Computed values

Task: estimate the DFT-PBEsol result for tetragonal BrCs₂Te₂ in I4/mmm, tetragonal.
Answer: formation enthalpy -1.10 eV atom⁻¹

Task: estimate the r2SCAN+rVV10 result for CaSbBr in P4/nmm.
Answer: volumetric mass density 4.90 g/cc, formation energy with respect to competing phases -13 meV/atom, E_coh 3.69 eV atom⁻¹ and D(EF) 0.12 per eV per atom

Task: estimate the DFT-PBEsol result for orthorhombic LiPdSb in Cmcm, orthorhombic.
Answer: electrical resistivity of a square nanowire 8 nm wide at 300 K 55.4 micro-ohm cm

Task: estimate the DFT-r2SCAN result for rhombohedral hafnium oxysulfide (HfOS) in R-3m, rhombohedral.
Answer: cell volume per atom 17.0 Å³ per atom

Task: estimate the r2SCAN+rVV10 result for orthorhombic sodium monouranate (Na₂UO₄) in Cmmm, orthorhombic.
Answer: volumetric mass density 5.23 g/cc, formation energy with respect to competing phases 70 meV/atom and E_coh 5.57 eV atom⁻¹
When it is measured, the density is 5.71 g/cm³ (orthorhombic).

Q: What does DFT-r2SCAN give for hexagonal CuDyMg in P-62m, hexagonal?
A: The volumetric mass density is 6.60 g/cc, the formation energy with respect to competing phases is 0 meV/atom and the D(EF) is 0.73 per eV per atom.

Q: What does r2SCAN+rVV10 give for orthorhombic GaInS₃ in Cmc2₁, orthorhombic?
A: The formation enthalpy is -0.80 eV atom⁻¹.

Q: What does DD-r2SCANH with spin-orbit coupling give for triclinic Br₂O₁₁Te₄Zr₂ in P-1, triclinic?
A: The smallest vertical gap relative to the band gap Eg, both from DD-r2SCANH is 0.12 eV.

Q: What does DFT-PBEsol give for rhombohedral GeNi₂Sr in R-3m, rhombohedral?
A: The electrical resistivity of a square nanowire 8 nm wide at 300 K is 13.6 micro-ohm cm.

Q: What does DFT-r2SCAN give for monoclinic F₆LuRb₃ in P2₁/c, monoclinic?
A: The cell volume per atom is 20.4 Å³ per atom.

Q: What does DFT-r2SCAN give for KLaTi2O6 in R3?
A: The cell volume per atom is 12.0 Å³ per atom.

Q: What does r2SCAN+rVV10 give for tetragonal As₂BaCu₂ in I4/mmm, tetragonal?
A: The formation enthalpy is -0.63 eV atom⁻¹.

Q: What does DFT-r2SCAN give for monoclinic ClO₄SSb in Cc, monoclinic?
A: The formation enthalpy is -1.31 eV atom⁻¹.

Task: estimate the DFT-HSE06 result for orthorhombic AlAsSe₂Zn₂ in Imm2, orthorhombic.
Answer: calculated Eg^dir 2.53 eV

Task: estimate the DFT-r2SCAN result for AlB2-type TiB2 in P6/mmm.
Answer: volumetric mass density 4.50 g/cc, formation energy with respect to competing phases -258 meV/atom and D(EF) 0.12 per eV per atom
Measurements on it find a density of 4.5 g/cm³ (pore-free).

Task: estimate the G₀W₀@r2SCAN result for rhombohedral BO₃Rh in R-3c, rhombohedral.
Answer: lowest direct QP gap from one-shot GW starting from r2SCAN 2.81 eV and minimum direct gap minus fundamental gap from G0W0 on top of r2SCAN 0.04 eV

Q: What does DFT-HSE06 give for orthorhombic N₂Na₃O₂Tc in Fmm2, orthorhombic?
A: The calculated Eg^dir is 3.48 eV.

Q: What does DFT-HSE06 give for tetragonal Cs₂I₄Sr in I4/mmm, tetragonal?
A: The calculated Eg^dir is 4.86 eV.

Q: What does r2SCAN+rVV10 give for B2SO6 in C2?
A: The formation enthalpy is -1.98 eV atom⁻¹.

Q: What does r2SCAN+rVV10 give for tetragonal TeZnZr in P4/nmm, tetragonal (remark: the magnetic order is undecided)?
A: The net magnetization is 0.13 μ_B/atom.

Task: estimate the DFT-PBEsol result for tetragonal BiO₆RbTi₂ in P4mm, tetragonal.
Answer: volumetric mass density 6.32 g/cc

Q: What does DFT (LDA) give for rhombohedral silver bismuth sulphide (AgBiS₂) in R-3m, rhombohedral?
A: The volumetric mass density is 7.68 g/cc.
Measurements on AgBiS2 (matildite, P-3m1) find a density of 7.07 g/cm³.

Task: estimate the DFT-r2SCAN result for ilmenite-type ZnGeO3 in R-3.
Answer: electron effective mass 0.25 m0

Q: What does r2SCAN+rVV10 give for parkerite-type Bi₂Pd₃Se₂?
A: The net transport spin polarization along the majority-spin direction is 0.0 %, the root mean square Fermi velocity is 6.10 10⁵ m/s, the minimum plasma energy ħω_p over all directions is 3.07 eV, the ρλ product is 25.8 10⁻¹⁶ Ω m², the ρ × λ (best axis) is 21.1 10⁻¹⁶ Ω m² and the ρλ along the worst axis is 32.2 10⁻¹⁶ Ω m².